First-principles data

| crystal | space group | method | computed band gap [eV] |
|---|---|---|---|
| Rb4PtPd | R-3m | PBEsol0 | 1.8 |